{"compound": "Mo2N2SbTa", "space_group": "#99", "method": "PBE", "electronic DOS in a window of about ±0.2 eV centered on the Fermi energy [states/eV per atom]": 0.439}
{"compound": "Ga2Zr3", "space_group": "#127", "system": "(1 0 0) surface plane, 7.3 Å slab", "method": "r2SCAN", "electronic DOS in a window of about ±0.2 eV centered on the Fermi energy [states/eV per atom]": 1.314}
{"compound": "TiTaSi4", "space_group": "Amm2", "method": "r2SCAN", "electronic DOS in a window of about ±0.2 eV centered on the Fermi energy [states/eV per atom]": 0.391}
{"compound": "Al2Cu", "space_group": "#71", "system": "(1 1 0) surface plane, 4.5 Å slab", "method": "LDA", "electronic DOS in a window of about ±0.2 eV centered on the Fermi energy [states/eV per atom]": 0.544}
{"compound": "AgAlCo", "space_group": "#156", "system": "(11-20) surface plane, 5.6 Å slab", "method": "PBE", "electronic DOS in a window of about ±0.2 eV centered on the Fermi energy [states/eV per atom]": 0.865, "near-E_F spin polarization [%]": -55.04, "maximum spin magnetic moment on a single atom [μ_B]": 1.564}
{"compound": "Ni3S2", "space_group": "#155", "system": "(10-11) surface plane, 4.1 Å slab", "method": "r2SCAN+rVV10", "electronic DOS in a window of about ±0.2 eV centered on the Fermi energy [states/eV per atom]": 0.730}
{"compound": "YRh2Ge2", "space_group": "I4/mmm", "method": "r2SCAN", "electronic DOS in a window of about ±0.2 eV centered on the Fermi energy [states/eV per atom]": 0.457}
{"compound": "rocksalt CNb", "system": "(1 1 0) surface plane, 6.3 Å slab", "method": "PBE", "remark": "doubtful", "electronic DOS in a window of about ±0.2 eV centered on the Fermi energy [states/eV per atom]": 0.488}
{"compound": "ordered Ba0.8Sr0.2", "system": "(100) surface slab, ~11 Å thick ({210} of the parent cubic lattice), outermost Ba replaced by Ca", "method": "revPBE", "electronic DOS in a window of about ±0.2 eV centered on the Fermi energy [states/eV per atom]": 0.834}
{"compound": "Se2Ta", "space_group": "#194", "system": "two-dimensional structure, thickness of 2 layers", "method": "PBE+D3(BJ)", "electronic DOS in a window of about ±0.2 eV centered on the Fermi energy [states/eV per atom]": 0.805}
{"compound": "HfN2V", "space_group": "#187", "system": "(11-20) surface plane, 8.8 Å slab", "method": "r2SCAN", "electronic DOS in a window of about ±0.2 eV centered on the Fermi energy [states/eV per atom]": 0.473}
{"compound": "NiTi2", "system": "(111) surface slab, ~10 Å thick, outermost Ti replaced by Mo", "method": "WC", "electronic DOS in a window of about ±0.2 eV centered on the Fermi energy [states/eV per atom]": 1.466}